DFT results

When monoclinic ordered HfZr0.5Ti0.5NbN3 (C2, no. 5) is calculated with DFT (PBEsol), the mean distance from Ti to its 6 nearest neighbours is 2.174 Å and the mean distance from Zr to its 6 nearest neighbours is 2.250 Å.

We ran DFT (PBE) on orthorhombic TiZr2N3 (Immm, no. 71) and found that its mean distance from Ti to its 6 nearest neighbours is 2.220 Å.

When Ti2SnGeO8 (P-1) is calculated with DFT (PBEsol), the mean distance from Ti to its 6 nearest neighbours is 1.964 Å.

When HfTiZr2O8 (C222) is calculated with DFT (PBE), the mean distance from Ti to its 6 nearest neighbours is 1.998 Å.

When Hf2TiGeO8 (P2) is calculated with DFT (PBEsol), the mean distance from Ti to its 6 nearest neighbours is 1.973 Å and the mean distance from Ge to its 6 nearest neighbours is 1.919 Å.

When orthorhombic ordered Ba0.5Sr0.5Hf0.5Ti0.5O3 (Pmmm, no. 47) is calculated with DFT (PBE), the mean distance from Ti to its 6 nearest neighbours is 2.003 Å.

We ran DFT (PBE) on monoclinic ordered Zr0.25Hf0.25Ti0.5O2 (P2, no. 3) and found that its mean distance from Ti to its 6 nearest neighbours is 1.989 Å and its mean distance from Hf to its 6 nearest neighbours is 2.076 Å.